DFT results

According to LDA, WIrO₄ (P6̄m2, hexagonal) has a DOS near EF (about ±0.2 eV) of 0.945 states/eV per atom. At the revTPSS level, IrPt₃Si₄ (I4mm, tetragonal) (remark: doubtful: it includes the strain energy of another functional's geometry) shows a heat of formation of -0.67 eV atom⁻¹. At the PBEsol level, HfZr₂N₃ (I4/mmm, tetragonal) shows an a of 3.206 Å, a c lattice constant of 13.60 Å, a crystal density of 9.572 g/cm³, an average nearest-neighbor distance ⟨dNN⟩ of 2.238 Å, a shortest Hf–neighbor distance in the first coordination shell of 2.208 Å and a longest Hf–X distance (X = first-shell neighbor) of 2.267 Å. According to GFN1-xTB (tight binding), ordered W₀.₂₅Mo₀.₇₅S₂ (Imm2, orthorhombic) (remark: doubtful: it relaxed to a cell whose proportions differ from the given one's by over 8%) has a minimum optical phonon frequency ω_min at the Γ point (imaginary modes negative) of 21.63 cm⁻¹.